Simulation summary

LDA predicts that a parallel bilayer of GaSe-type AlSe midway between AbbA BccB and AbbA CaaC stacking (site order: bottom to top, uppercase = anion) (remark: not checked against measurements) has a total energy relative to the AbbA BccB-stacked bilayer of 12.21 meV per unit cell and a spacing of the atomic planes bounding the van der Waals gap of 3.298 Å.
optB88-vdW//rev-vdW-DF2 gives CHCCCHCHO/Ir(100) (remark: the same calculation in rev-vdW-DF2 missed its lab check) a formation energy referenced to gas-phase CH4, H2O and H2 of 5.21 eV.